Lu5Cu4Zr10N20 in Cm was studied in DFT-r2SCAN (remark: the magnetic order is undecided), where its maximum on-site magnetic moment equals 0.18 Bohr magnetons, its J_s equals 0.02 T, its unsigned degree of spin polarisation at E_F equals 100 % and its E(lowest non-FM order) − E(FM) equals 0.0 meV per magnetic atom.

lammerite (Cu3(AsO4)2) in P21/c was studied in DFT-r2SCAN, where its bulk modulus equals 110 GPa.

Within DFT-r2SCAN, Li4Cu6Mg2As4S13(110) in I-42m is found to have an IP of 5.42 eV.

CaMg3Te4 in R-3m was studied in r2SCAN+rVV10, where its enthalpy of formation equals -1.22 eV per atom.

Within r2SCAN+rVV10, LiNb2S4 in Pnnm is found to have a shear modulus G of 45 GPa and a tensile modulus of 110 GPa.

Within DFT-r2SCAN, π-dysprosium orthoborate(010) is found to have a surface formation energy of 0.93 J m-2.

Within DFT-r2SCAN, Co8Mn7CrS16 in P-4 is found to have a bulk modulus of 65 GPa.

Be2Si3CN4 in Cmc2_1 was studied in DFT-HSE06, where its total magnetic moment per atom equals 0.00 Bohr magnetons per atom.